ilmenite-type ZnGeO3 (R-3), O vacancy, in the growth that favours it most; r2SCAN with HSE06 band edges (remark: further charges may be stable); formation energy with Fermi level in mid gap: 0.42 eV